{"compound": "CeN", "space_group": "Fm-3m", "system": "(111) surface, ending in half a plane of Ce over N", "method": "r2SCAN", "outward displacement of the outermost Ce atoms relative to the slab centre [Å]": -0.21}
{"compound": "iron(II) oxide (FeO)", "space_group": "C2/c, No. 15", "system": "(111) surface, top layer O, then 2 Fe", "method": "r2SCAN+U", "outward displacement of the outermost O atoms relative to the slab centre [Å]": 0.00}
{"compound": "CaY2S4(001) surface", "space_group": "Pnma, No. 62", "system": "top layer S, then Y", "method": "r2SCAN", "outward displacement of the outermost S atoms relative to the slab centre [Å]": -0.04}
{"compound": "Cu3V2O8", "space_group": "P21/c", "system": "(010) surface, ending in O (out of CuO) over Cu (out of CuO), O, V, CuO4, V, O and CuO", "method": "r2SCAN", "outward displacement of the outermost O atoms relative to the slab centre [Å]": 0.07}
{"compound": "Sc3AsSe2(010) surface", "space_group": "Immm, No. 71", "system": "top layer Sc3AsSe2, then Sc3AsSe2", "method": "r2SCAN", "outward displacement of the outermost Sc atoms relative to the slab centre [Å]": -0.17, "outward displacement of the outermost As atoms relative to the slab centre [Å]": 0.14, "outward displacement of the outermost Se atoms relative to the slab centre [Å]": 0.19}
{"compound": "AgCrF7", "space_group": "Pnma", "system": "(001) surface, ending in 2 F (out of CrF2) over F, Cr (out of CrF2), F, 2 F, F, Ag, Ag, F, 2 F, F, CrF2, F, F and CrF2", "method": "r2SCAN", "outward displacement of the outermost F atoms relative to the slab centre [Å]": -0.18}
{"compound": "Li7Ge2(100) surface", "space_group": "Cmmm, No. 65", "system": "top layer 2 Li, then Li3Ge", "method": "r2SCAN", "outward displacement of the outermost Li atoms relative to the slab centre [Å]": 0.05}
{"compound": "Y4N3(01-111) surface", "space_group": "R-3m, No. 166", "system": "top layer Y, then N", "method": "r2SCAN+rVV10", "outward displacement of the outermost Y atoms relative to the slab centre [Å]": 0.02}
{"compound": "CoMnS2(001) surface", "space_group": "P-4m2, No. 115", "system": "top layer S, then CoMn", "method": "r2SCAN+rVV10", "outward displacement of the outermost S atoms relative to the slab centre [Å]": 0.02}
{"compound": "C11b Ti2Pd(103) surface", "system": "top layer Ti2Pd, then Ti2Pd", "method": "r2SCAN", "outward displacement of the outermost Ti atoms relative to the slab centre [Å]": -0.01, "outward displacement of the outermost Pd atoms relative to the slab centre [Å]": -0.18}
{"compound": "GdReB4(100) surface", "space_group": "Pbam, No. 55", "system": "top layer B (out of GdReB2), then B, GdReB (out of GdReB2) and B", "method": "r2SCAN", "outward displacement of the outermost B atoms relative to the slab centre [Å]": -0.33}
{"compound": "Mn2CoAl(110) surface", "space_group": "F-43m, No. 216", "system": "top layer Mn2CoAl, then Mn2CoAl", "method": "r2SCAN", "outward displacement of the outermost Mn atoms relative to the slab centre [Å]": 0.06, "outward displacement of the outermost Co atoms relative to the slab centre [Å]": -0.04, "outward displacement of the outermost Al atoms relative to the slab centre [Å]": 0.09}